First-principles data

## Ti3HfO8 (space group Cmmm), +0.75% uniaxial strain parallel to [010]
GFN1-xTB (tight binding) results
volume: 9.7 Å³ per atom

## Sc2Se3 (space group R-3m)
PBE+D3(BJ) results
volume: 23.3 Å³ per atom